Calculated properties

When a neutral S vacancy in In2SeS [P-3m1] (under -1.5% of biaxial strain in the (0001) plane, 32-atom cell, from the pure elements) is calculated with DFT (LDA) (remark: doubtful: it includes the strain energy of another functional's geometry), the defect formation enthalpy ΔH$_{f}$ is 2.72 eV.